Calculated properties

Formula  Symmetry  System  Method  Remark  Result
Ga5Al3Sb8  Amm2  Pb substituting for Al (site 2 of 2), 1 in 6  DFT (PBEsol)  -  calculated gap between filled and empty levels 0.000 eV
Ge7S2SeTe4  Cm, No. 8  neutral S antisite on the Ge site (site 7 of 7), supercell of 42 atoms  AM05  doubtful: the k-points may have missed a band edge, or a crossing of bands  calculated gap between filled and empty levels 0.047 eV
KInS  Cmcm  -  DFT (r2SCAN)  -  calculated gap between filled and empty levels 0.000 eV
Sn6Ge7Si3  Pm  neutral Ge-on-Si antisite (site 2 of 3), 32-atom cell  vdW-DF-cx  -  calculated gap between filled and empty levels 0.000 eV
β-Ga2Se3  Cc, No. 9  Ti atom occupying a Ga lattice site (site 2 of 2), 1 in every 12 substituted  CAM-B3LYP  -  calculated gap between filled and empty levels 4.763 eV; net spin moment of the cell 1 μB; largest spin moment on one atom 0.863 μB
Ba3SeF3  R-3  Te substituting for Se, 1 in 4  CAM-B3LYP  -  calculated gap between filled and empty levels 3.236 eV
Zn4S3Te  Amm2, No. 38  Bi atom occupying a Te lattice site, 1 in every 4 substituted  DFT (PBEsol)  -  calculated gap between filled and empty levels 0.000 eV
AlB2P3  P6_3mc, No. 186  Ge atom occupying a B lattice site (site 2 of 2), 1 in every 16 substituted  DFT-LDA  -  calculated gap between filled and empty levels 0.000 eV
InGa4NAs4  Cm, No. 8  -  DFT (PBEsol)  -  calculated gap between filled and empty levels 0.000 eV
chalcostibite CuSbS2  Pnma  W substituting for Cu, 1 in 8  DFT (PBEsol)  doubtful: the moment doesn't fit the electron count, so bands are partly filled on this k-mesh  calculated gap between filled and empty levels 0.000 eV
In2Ga3AlSb6  P-4m2, No. 115  Si atom occupying a Sb lattice site (site 1 of 3), 1 in every 12 substituted  DFT (PBEsol)  -  calculated gap between filled and empty levels 0.000 eV
SrRuFeO6  P312, No. 149  Os atom occupying a Fe lattice site, 1 in every 6 substituted  r2SCAN+rVV10  -  calculated gap between filled and empty levels 0.000 eV
SrPtO3  Cmcm  neutral O vacancy (4-fold site), 30-atom cell  B1WC  -  calculated gap between filled and empty levels 0.000 eV
monoclinic ZnAs2  -  Ni atom occupying a Zn lattice site (site 1 of 2), 1 in every 8 substituted  PBEsol+U  doubtful: the moment doesn't fit the electron count, so bands are partly filled on this k-mesh  calculated gap between filled and empty levels 0.000 eV
Ge11Si  C2, No. 5  As atom occupying a Ge lattice site (site 1 of 6), 1 in every 44 substituted  DFT (PBEsol)  -  calculated gap between filled and empty levels 0.000 eV
K2UO4  I4/mmm, No. 139  Pu atom occupying a U lattice site, 1 in every 5 substituted  r2SCAN0  -  calculated gap between filled and empty levels 3.987 eV; net spin moment of the cell 2 μB; largest spin moment on one atom 1.843 μB
In3Ga3As2Sb4  Cm, No. 8  neutral As vacancy (next to 3 Ga and 1 In), supercell of 36 atoms  DFT-LDA  -  calculated gap between filled and empty levels 0.000 eV
BeHg3Zn2Te6  Cm, No. 8  neutral Zn vacancy (site 2 of 2), supercell of 36 atoms  hybrid DFT (HSE06)  -  calculated gap between filled and empty levels 0.000 eV
In4Al2As5Sb  P3m1, No. 156  neutral In antisite on the As site (site 1 of 5), supercell of 36 atoms  PBEsol0  doubtful: the moment doesn't fit the electron count, so bands are partly filled on this k-mesh  calculated gap between filled and empty levels 0.000 eV; net spin moment of the cell 1.5 μB; largest spin moment on one atom 0.134 μB
Pb4S2SeTe  C2, No. 5  neutral Pb antisite on the Te site, supercell of 32 atoms  hybrid DFT (HSE06)  -  calculated gap between filled and empty levels 0.000 eV
Pb10S9Se  C2/m  neutral S vacancy (site 3 of 5), 40-atom cell  DFT (PBEsol)  -  calculated gap between filled and empty levels 0.060 eV
Sn2TiO4  P4_2/mbc, No. 135  W atom occupying a Ti lattice site, 1 in every 4 substituted  hybrid DFT (HSE06)  -  calculated gap between filled and empty levels 0.000 eV; largest spin moment on one atom 0.391 μB
NiCdF6  R-3  Ag substituting for Cd, 1 in 4  hybrid DFT (HSE06)  -  calculated gap between filled and empty levels 1.272 eV; net spin moment of the cell 1 μB; largest spin moment on one atom 0.704 μB
HfS3  P2_1/m, No. 11  Ru atom occupying a S lattice site (site 2 of 3), 16.7% Ru doping  DD-RSH-CAM  doubtful: the moment doesn't fit the electron count, so bands are partly filled on this k-mesh  calculated gap between filled and empty levels 0.000 eV; net spin moment of the cell 0.833 μB; largest spin moment on one atom 0.689 μB